Relaxed structures from a DFT study of the step SiHCl3(g) → SiCl3* + H* (at the two atoms of one dimer (bare Ge and bare Ge)) on clean Si(001)-2×1

They can include metastable forms, forms that only their symmetry keeps from distorting, and reference structures, such as a clean host or a free molecule. Many lattices were held, and may come from another functional. Learned potentials proposed many of the starting structures, and made any amorphous part.

A slab (3 Cl, 2 Ge, 33 H and 111 Si atoms), relaxed in r2SCAN+rVV10 with the first 64 atoms held:
149
Lattice="15.3748 0 0 0 15.3748 0 0 0 22" pbc="T T F"
H 1.922 0.789 4.75
H 5.766 0.789 4.75
H 9.609 0.789 4.75
H 13.453 0.789 4.75
H 1.922 3.055 4.75
H 5.766 3.055 4.75
H 9.609 3.055 4.75
H 13.453 3.055 4.75
H 1.922 4.633 4.75
H 5.766 4.633 4.75
H 9.609 4.633 4.75
H 13.453 4.633 4.75
H 1.922 6.899 4.75
H 5.766 6.899 4.75
H 9.609 6.899 4.75
H 13.453 6.899 4.75
H 1.922 8.476 4.75
H 5.766 8.476 4.75
H 9.609 8.476 4.75
H 13.453 8.476 4.75
H 1.922 10.742 4.75
H 5.766 10.742 4.75
H 9.609 10.742 4.75
H 13.453 10.742 4.75
H 1.922 12.32 4.75
H 5.766 12.32 4.75
H 9.609 12.32 4.75
H 13.453 12.32 4.75
H 1.922 14.586 4.75
H 5.766 14.586 4.75
H 9.609 14.586 4.75
H 13.453 14.586 4.75
Si 1.922 1.922 5.718
Si 5.766 1.922 5.718
Si 9.609 1.922 5.718
Si 13.453 1.922 5.718
Si 1.922 5.766 5.718
Si 5.766 5.766 5.718
Si 9.609 5.766 5.718
Si 13.453 5.766 5.718
Si 1.922 9.609 5.718
Si 5.766 9.609 5.718
Si 9.609 9.609 5.718
Si 13.453 9.609 5.718
Si 1.922 13.453 5.718
Si 5.766 13.453 5.718
Si 9.609 13.453 5.718
Si 13.453 13.453 5.718
Si 0 1.922 7.077
Si 3.844 1.922 7.077
Si 7.687 1.922 7.077
Si 11.531 1.922 7.077
Si 0 5.766 7.077
Si 3.844 5.766 7.077
Si 7.687 5.766 7.077
Si 11.531 5.766 7.077
Si 0 9.609 7.077
Si 3.844 9.609 7.077
Si 7.687 9.609 7.077
Si 11.531 9.609 7.077
Si 0 13.453 7.077
Si 3.844 13.453 7.077
Si 7.687 13.453 7.077
Si 11.531 13.453 7.077
Si 3.907 0 8.43
Si 7.674 0 8.437
Si 11.595 0 8.432
Si 15.357 0 8.437
Si 3.862 3.842 8.432
Si 7.629 3.844 8.435
Si 11.547 3.842 8.435
Si 15.317 3.841 8.427
Si 3.907 7.687 8.431
Si 7.661 7.687 8.43
Si 11.585 7.687 8.43
Si 15.359 7.687 8.434
Si 3.862 11.532 8.432
Si 7.629 11.531 8.435
Si 11.546 11.533 8.435
Si 15.317 11.534 8.427
Si 1.953 0.001 9.689
Si 9.645 -0.001 9.694
Si 1.894 3.842 9.686
Si 9.584 3.845 9.701
Si 1.953 7.688 9.689
Si 9.626 7.687 9.682
Si 1.894 11.534 9.687
Si 9.583 11.53 9.701
Si 5.793 0 9.888
Si 13.479 0 9.895
Si 5.737 3.843 9.887
Si 13.431 3.832 9.879
Si 5.789 7.688 9.894
Si 13.474 7.688 9.881
Si 5.737 11.532 9.887
Si 13.43 11.543 9.879
Si 1.92 1.922 11.015
Si 9.609 1.92 11.026
Si 1.922 5.763 11.01
Si 9.572 5.772 11.007
Si 1.922 9.613 11.011
Si 9.571 9.602 11.006
Si 1.921 13.454 11.014
Si 9.61 13.454 11.026
Si 5.761 1.921 11.294
Si 13.452 1.921 11.305
Si 5.766 5.759 11.298
Si 13.473 5.756 11.274
Si 5.766 9.616 11.298
Si 13.473 9.619 11.273
Si 5.761 13.454 11.295
Si 13.451 13.454 11.305
Si 3.735 1.818 12.549
Si 0.112 5.655 12.543
Si 7.798 5.673 12.538
Si 11.43 5.764 12.482
Si 3.736 5.873 12.545
Si 3.736 9.505 12.546
Si 11.429 9.61 12.48
Si 0.111 9.719 12.543
Si 7.798 9.701 12.538
Si 3.735 13.559 12.549
Si 11.425 1.8 12.567
Si 0.107 2.029 12.553
Si 7.785 2.017 12.552
Si 0.108 13.346 12.551
Si 7.786 13.356 12.552
Si 11.425 13.574 12.568
Si 0.992 0 13.288
Si 8.674 -0.001 13.29
Si 2.85 3.847 13.283
Si 10.49 3.795 13.297
Si 0.984 7.687 13.277
Si 2.849 11.53 13.284
Si 10.489 11.578 13.297
Ge 10.762 7.688 13.742
Ge 8.271 7.687 13.75
Si 3.217 0.001 14.005
Si 10.899 0 14.027
Si 0.624 3.847 14.011
Si 8.272 3.845 13.989
Si 3.21 7.688 14.004
Si 0.623 11.529 14.01
Si 8.272 11.529 13.989
H 7.806 7.687 15.216
Cl 13.809 7.676 15.737
Si 11.757 7.703 15.874
Cl 11.189 6.061 16.946
Cl 11.228 9.39 16.897

A slab (3 Cl, 2 Ge, 33 H and 111 Si atoms), relaxed in rev-vdW-DF2 with the first 64 atoms held:
149
Lattice="15.3748 0 0 0 15.3748 0 0 0 22" pbc="T T F"
H 1.922 0.789 4.75
H 5.766 0.789 4.75
H 9.609 0.789 4.75
H 13.453 0.789 4.75
H 1.922 3.055 4.75
H 5.766 3.055 4.75
H 9.609 3.055 4.75
H 13.453 3.055 4.75
H 1.922 4.633 4.75
H 5.766 4.633 4.75
H 9.609 4.633 4.75
H 13.453 4.633 4.75
H 1.922 6.899 4.75
H 5.766 6.899 4.75
H 9.609 6.899 4.75
H 13.453 6.899 4.75
H 1.922 8.476 4.75
H 5.766 8.476 4.75
H 9.609 8.476 4.75
H 13.453 8.476 4.75
H 1.922 10.742 4.75
H 5.766 10.742 4.75
H 9.609 10.742 4.75
H 13.453 10.742 4.75
H 1.922 12.32 4.75
H 5.766 12.32 4.75
H 9.609 12.32 4.75
H 13.453 12.32 4.75
H 1.922 14.586 4.75
H 5.766 14.586 4.75
H 9.609 14.586 4.75
H 13.453 14.586 4.75
Si 1.922 1.922 5.718
Si 5.766 1.922 5.718
Si 9.609 1.922 5.718
Si 13.453 1.922 5.718
Si 1.922 5.766 5.718
Si 5.766 5.766 5.718
Si 9.609 5.766 5.718
Si 13.453 5.766 5.718
Si 1.922 9.609 5.718
Si 5.766 9.609 5.718
Si 9.609 9.609 5.718
Si 13.453 9.609 5.718
Si 1.922 13.453 5.718
Si 5.766 13.453 5.718
Si 9.609 13.453 5.718
Si 13.453 13.453 5.718
Si 0 1.922 7.077
Si 3.844 1.922 7.077
Si 7.687 1.922 7.077
Si 11.531 1.922 7.077
Si 0 5.766 7.077
Si 3.844 5.766 7.077
Si 7.687 5.766 7.077
Si 11.531 5.766 7.077
Si 0 9.609 7.077
Si 3.844 9.609 7.077
Si 7.687 9.609 7.077
Si 11.531 9.609 7.077
Si 0 13.453 7.077
Si 3.844 13.453 7.077
Si 7.687 13.453 7.077
Si 11.531 13.453 7.077
Si 3.907 0 8.444
Si 7.675 0 8.449
Si 11.596 0 8.445
Si 15.359 0 8.448
Si 3.862 3.842 8.443
Si 7.629 3.843 8.448
Si 11.544 3.842 8.446
Si 15.317 3.841 8.439
Si 3.907 7.687 8.444
Si 7.66 7.687 8.441
Si 11.584 7.687 8.442
Si 15.36 7.687 8.445
Si 3.862 11.533 8.443
Si 7.628 11.532 8.447
Si 11.544 11.533 8.446
Si 15.317 11.534 8.44
Si 1.952 0 9.715
Si 9.645 0 9.72
Si 1.895 3.841 9.711
Si 9.584 3.844 9.727
Si 1.952 7.688 9.714
Si 9.624 7.687 9.708
Si 1.895 11.533 9.711
Si 9.583 11.531 9.726
Si 5.794 0 9.908
Si 13.481 0 9.913
Si 5.736 3.843 9.907
Si 13.429 3.832 9.896
Si 5.79 7.688 9.915
Si 13.474 7.688 9.898
Si 5.735 11.532 9.907
Si 13.429 11.543 9.896
Si 1.921 5.762 11.046
Si 9.568 5.772 11.044
Si 1.921 9.612 11.047
Si 9.567 9.603 11.044
Si 1.919 1.922 11.051
Si 9.608 1.92 11.064
Si 1.92 13.452 11.05
Si 9.609 13.455 11.063
Si 5.76 1.92 11.322
Si 13.451 1.922 11.331
Si 5.764 5.758 11.327
Si 13.476 5.756 11.297
Si 5.764 9.617 11.326
Si 13.475 9.62 11.297
Si 5.76 13.455 11.323
Si 13.451 13.453 11.331
Si 11.436 5.759 12.52
Si 11.435 9.617 12.519
Si 3.739 1.809 12.595
Si 11.432 1.789 12.613
Si 0.1 2.039 12.597
Si 7.779 2.024 12.598
Si 0.106 5.645 12.587
Si 7.791 5.659 12.585
Si 3.739 5.882 12.59
Si 3.739 9.495 12.591
Si 0.105 9.728 12.588
Si 7.791 9.716 12.585
Si 0.101 13.335 12.596
Si 7.779 13.35 12.597
Si 3.738 13.567 12.594
Si 11.431 13.586 12.613
Si 0.99 -0.001 13.33
Si 8.678 -0.001 13.339
Si 2.845 3.847 13.33
Si 10.484 3.789 13.346
Si 0.981 7.687 13.326
Si 2.846 11.529 13.331
Si 10.483 11.587 13.347
Ge 8.246 7.688 13.804
Ge 10.758 7.688 13.789
Si 3.23 0.001 14.093
Si 10.92 0 14.118
Si 0.602 3.847 14.1
Si 8.25 3.842 14.081
Si 3.226 7.688 14.095
Si 0.603 11.527 14.1
Si 8.248 11.532 14.083
H 7.788 7.687 15.289
Cl 13.862 7.66 15.781
Si 11.789 7.704 15.921
Cl 11.219 6.056 17.019
Cl 11.282 9.414 16.957

A slab (3 Cl, 2 Ge, 33 H and 111 Si atoms), relaxed in PBEsol with the first 64 atoms held:
149
Lattice="15.3748 0 0 0 15.3748 0 0 0 22" pbc="T T F"
H 1.922 0.789 4.75
H 5.766 0.789 4.75
H 9.609 0.789 4.75
H 13.453 0.789 4.75
H 1.922 3.055 4.75
H 5.766 3.055 4.75
H 9.609 3.055 4.75
H 13.453 3.055 4.75
H 1.922 4.633 4.75
H 5.766 4.633 4.75
H 9.609 4.633 4.75
H 13.453 4.633 4.75
H 1.922 6.899 4.75
H 5.766 6.899 4.75
H 9.609 6.899 4.75
H 13.453 6.899 4.75
H 1.922 8.476 4.75
H 5.766 8.476 4.75
H 9.609 8.476 4.75
H 13.453 8.476 4.75
H 1.922 10.742 4.75
H 5.766 10.742 4.75
H 9.609 10.742 4.75
H 13.453 10.742 4.75
H 1.922 12.32 4.75
H 5.766 12.32 4.75
H 9.609 12.32 4.75
H 13.453 12.32 4.75
H 1.922 14.586 4.75
H 5.766 14.586 4.75
H 9.609 14.586 4.75
H 13.453 14.586 4.75
Si 1.922 1.922 5.718
Si 5.766 1.922 5.718
Si 9.609 1.922 5.718
Si 13.453 1.922 5.718
Si 1.922 5.766 5.718
Si 5.766 5.766 5.718
Si 9.609 5.766 5.718
Si 13.453 5.766 5.718
Si 1.922 9.609 5.718
Si 5.766 9.609 5.718
Si 9.609 9.609 5.718
Si 13.453 9.609 5.718
Si 1.922 13.453 5.718
Si 5.766 13.453 5.718
Si 9.609 13.453 5.718
Si 13.453 13.453 5.718
Si 0 1.922 7.077
Si 3.844 1.922 7.077
Si 7.687 1.922 7.077
Si 11.531 1.922 7.077
Si 0 5.766 7.077
Si 3.844 5.766 7.077
Si 7.687 5.766 7.077
Si 11.531 5.766 7.077
Si 0 9.609 7.077
Si 3.844 9.609 7.077
Si 7.687 9.609 7.077
Si 11.531 9.609 7.077
Si 0 13.453 7.077
Si 3.844 13.453 7.077
Si 7.687 13.453 7.077
Si 11.531 13.453 7.077
Si 3.913 0 8.429
Si 7.675 0 8.436
Si 11.602 0 8.431
Si 15.358 0 8.435
Si 3.863 3.843 8.432
Si 7.626 3.844 8.436
Si 11.546 3.842 8.434
Si 15.312 3.841 8.426
Si 3.913 7.687 8.432
Si 7.659 7.687 8.428
Si 11.59 7.687 8.43
Si 15.359 7.687 8.433
Si 3.863 11.532 8.432
Si 7.625 11.531 8.436
Si 11.546 11.533 8.434
Si 15.312 11.534 8.426
Si 1.956 0.001 9.687
Si 9.648 0 9.691
Si 1.893 3.842 9.685
Si 9.583 3.845 9.703
Si 1.954 7.688 9.688
Si 9.626 7.687 9.679
Si 1.892 11.532 9.685
Si 9.582 11.53 9.702
Si 5.797 0 9.887
Si 13.484 0 9.892
Si 5.735 3.844 9.889
Si 13.427 3.832 9.877
Si 5.793 7.688 9.896
Si 13.478 7.688 9.88
Si 5.735 11.531 9.888
Si 13.427 11.544 9.877
Si 1.921 1.922 11.016
Si 9.609 1.918 11.028
Si 1.921 5.763 11.013
Si 9.573 5.774 11.01
Si 1.921 9.612 11.014
Si 9.572 9.601 11.01
Si 1.92 13.453 11.014
Si 9.609 13.456 11.027
Si 5.761 1.92 11.289
Si 13.451 1.921 11.297
Si 5.768 5.76 11.297
Si 13.477 5.756 11.268
Si 5.768 9.615 11.296
Si 13.476 9.62 11.267
Si 5.761 13.455 11.29
Si 13.45 13.454 11.299
Si 3.738 1.802 12.546
Si 0.103 2.045 12.547
Si 7.782 2.029 12.549
Si 0.109 5.637 12.543
Si 7.799 5.66 12.54
Si 11.437 5.767 12.478
Si 3.738 5.889 12.542
Si 3.739 9.489 12.542
Si 11.435 9.609 12.478
Si 0.108 9.736 12.544
Si 7.798 9.714 12.54
Si 0.104 13.329 12.546
Si 7.782 13.343 12.549
Si 3.737 13.576 12.545
Si 11.43 1.779 12.564
Si 11.428 13.596 12.564
Si 1.006 0 13.233
Si 8.693 -0.001 13.245
Si 2.834 3.847 13.234
Si 10.469 3.784 13.242
Si 0.991 7.687 13.24
Si 2.834 11.531 13.233
Si 10.467 11.591 13.244
Ge 8.266 7.688 13.742
Ge 10.756 7.688 13.745
Si 3.213 0.001 14.027
Si 0.624 3.843 14.033
Si 8.27 3.842 14.011
Si 3.207 7.689 14.023
Si 0.625 11.532 14.032
Si 8.268 11.532 14.013
Si 10.902 0 14.055
H 7.812 7.687 15.221
Cl 13.813 7.663 15.761
Si 11.755 7.702 15.887
Cl 11.235 9.394 16.919
Cl 11.178 6.064 16.976
